We ran r2SCAN meta-GGA on orthorhombic Ag₂ZnAl in Pmm2 (remark: metallic, and in good metals electrons carry most of the heat) and found that its B/G ratio is 3.97, its compressional wave velocity is 4.12 km/s, its transverse sound velocity is 1.79 km/s, its Debye sound velocity vD is 2.02 km/s, its Debye temperature TD is 239 K and its glass limit of κ_lat is 0.67 W m-1 K-1.
When monoclinic CoFeS₄ in P2₁/c is calculated with r2SCAN meta-GGA, the d ln μ/d ln V of the magnetic moment μ is 1.83 and the bulk modulus is 130 GPa.
We ran r2SCAN+rVV10 on cubic Cs₂HgTeBr₆ in Fm3̄m and found that its formation enthalpy is -1.07 eV atom⁻¹.
We ran r2SCAN+U on monoclinic AlVW₂O₈ in P2/c and found that its energy separation to the next valence band of the same spin is 0.04 eV.